Simulation summary

Compound & Space group & Case & Method & Strain energy Es [meV/atom] & τ_shear [GPa] \\
\hline
Pb3Sn2S5 & C2/m & strained +2.25% in shear between [100] and [010] & GGA-PBEsol & 0.730 & 0.425 \\